Computed values

A (10-10) thin film of PdAuSn2 (ca. 15 Å thick, outermost tin exchanged for indium) was studied in PBEsol (remark: doubtful), where its density of states within about 0.2 eV of the Fermi energy equals 0.372 states/eV per atom.